Cd2PbSnBr4I4 (space group P-1) | rVV10 (remark: doubtful: it relaxed to a cell whose proportions differ from the given one's by over 8%) | G_Hill 7.73 GPa | E_VRH 20.38 GPa | highest zone-center phonon frequency of the computed cell 135.9 cm^-1 | formation energy referenced to the C2/m phases of PbCdBr2I2 and SnCdBr2I2 0.101 meV/atom | VRH Poisson's ratio 0.319
Rh2WMo3Ti6 (space group I4mm) | MS2 (remark: doubtful: it includes the strain energy of another functional's geometry) | formation energy referenced to the P4/mmm phases of Ti3Mo2Rh and Ti3W2Rh 0.175 meV/atom
MgBaAsH (space group P3m1), Se_As, substituted fraction x = 1/9 | HSE06 (remark: doubtful: it includes the strain energy of another functional's geometry) | ΔE_sub 0.24 eV
In2Sr6NF (space group Fm-3m), Ga_In, substituted fraction x = 1/8 | HSE06 | DOS near EF (about ±0.4 eV) 0.516 states/eV per atom
CaLa2Cu4Si4 (space group Immm), neutral La-on-Cu antisite (4-fold site), 33-atom cell, from the pure elements | r2SCAN | E_f 2.57 eV
CuSnBaSe3, film with its surfaces parallel to the (001) planes, thickness ≈ 9 Å, indices referred to the ordered cell | N12-SX | calculated electronic band gap 0.00 eV
AlPt5 (space group Cmmm), (010) face, 5.8 Å thin film | BEEF-vdW | DOS near EF (about ±0.2 eV) 0.858 states/eV per atom
CdI2-type SiS2 (space group P-3m1), Se_S, 2.08% Se substitution | M11 (remark: doubtful: the k-mesh, or the interpolation on it, may be too coarse) | calculated max. energy gap near EF 6.928 eV | calculated occupied-unoccupied gap 6.928 eV